Simulation summary

Sn3TiS4Se4 (No. 8), substitutional bromine on the sulfur site (site 2 of 3), 1 of 8 replaced | PET-MAD-S 1.6 (machine-learned potential) | energy of substitution -0.73 eV
zinc blende Si0.5Ge0.5(110) surface, d_slab = 4.0 Å, hydrogen termination | HSE06@PBE | ionization potential (IP) 5.40 eV
ordered BiSbS1.5Te1.5 (No. 8), 2D form, 1L | GLLB-SC | calculated band gap 1.33 eV
β-bismuth(III) arsenate(001) surface, thickness t = 8.9 Å | SevenNet-0 (machine-learned potential) | surface formation energy 0.44 J m⁻²
ordered Hf0.5Ti0.5SeTe (No. 10) | DFT (LDA) (remark: doubtful: the k-mesh, or the interpolation on it, may be too coarse) | density of states within about 0.2 eV of the Fermi energy 0.343 states/eV per atom
PdCo(11-20) surface (No. 187), thickness t = 5.3 Å | DFT-PBEsol | WF 4.66 eV
m-hafnium dioxide, neutral hafnium-site vacancy, 24-atom supercell, Hf-rich conditions | DFT-PBE | defect formation enthalpy ΔHf 16.49 eV
AlBN2, thin film exposing the (11-20) face, approximately 7 Å thick, {110} in cubic notation, with antimony replacing the outermost aluminum | optB88-vdW | ionization potential (IP) 5.13 eV